1. AsSeI (C2/m): derived from diffusion Monte Carlo on cohesion (with LDA's fixed nodes, against r2SCAN+rVV10) lowering of the cohesive energy by diffusion Monte Carlo 0.26 eV per atom
2. NaClF2 (C2/m): derived from diffusion Monte Carlo on cohesion (with LDA's fixed nodes, against r2SCAN) lowering of the cohesive energy by diffusion Monte Carlo 0.10 eV per atom
3. IBr (iodine bromide) (Cmcm): derived from diffusion Monte Carlo on cohesion (with LDA's fixed nodes, against r2SCAN+rVV10) lowering of the cohesive energy by diffusion Monte Carlo 0.21 eV per atom
4. zinc-blende beryllium selenide: derived from diffusion Monte Carlo on cohesion (with LDA's fixed nodes, against r2SCAN) lowering of the cohesive energy by diffusion Monte Carlo 0.13 eV per atom